DFT results

With HSE06 on r²SCAN geometries, we obtain for an O atom (neighbours Ga at 1.96 Å (which has 5 O), In at 2.16 Å (5 O), In at 2.19 Å (6 O), In at 2.21 Å (4 O); 2.52 Å from the defect) at an O vacancy holding one H (charge +1; as H on metal; the missing O was bonded to 3 Ga; nearest metals Ga at 1.6 Å, Ga at 2.1 Å, Ga at 2.7 Å, Ga at 2.8 Å and In at 3.3 Å) in non-crystalline InGaZnO4 formed by cooling at 3 kelvin per picosecond (remark: such values missed their lab check; a learned potential made the glass; includes a lasting rearrangement of the glass; the sign means little, as η is near 1) a quadrupole coupling C_Q of ¹⁷O of -1.90 MHz and a field-gradient asymmetry η of 0.94.